DFT results

Compound, Case, Functional, Remark, "Adsorption energy, negative when adsorption is favourable [eV]", E_ad referenced to 0.5 Cl₂ [eV]
atomic Cl adsorbed on amorphous SiO2 with 2.1 OSiMe3 and 2.1 OH per nm², coverage of 0.69 nm⁻², rev-vdW-DF2//r²SCAN+rVV10, "not checked against measurements; distant slab atoms move, so it may depend on the cell's size; one small patch, and a learned potential made the glass; the surface is metastable, as it has a lower form; at best metastable, as a reacted form is lower in r2SCAN+rVV10", -0.65, 0.76